According to MACE-MPA-0 (machine-learned potential), YCu$_2$Al$_3$ (space group P6/mmm) (under +1.5% shear between [0001] and [11-20]) has a lowest optical-branch frequency at the BZ center (negative for an imaginary mode) of 118.3 cm^-1. At the r²SCAN level, Ti$_3$Ru (space group P4/mmm) shows a phonon resistivity ρ$_{ph}$ perpendicular to c at room temperature of 37.28 μΩ cm, a phonon-induced electrical resistivity in the c direction at room temperature of 62.73 μΩ cm, a λ$_{ep}$ of 1.037 and an electron MFP at room temperature of 2.430 nm. At the PET-OMAD-S (machine-learned potential) level, Mg$_2$AuAg (space group P4/mmm) shows a volume per atom of 17.4 Å^3/atom. At the r2SCAN+D4 level, MgCd$_4$Se$_4$S (space group P1) (remark: doubtful: it includes the strain energy of another functional's geometry) shows an alloy formation enthalpy from the I-4 parent compounds MgCd$_4$S$_5$ and MgCd$_4$Se$_5$ of 0.65 meV/atom.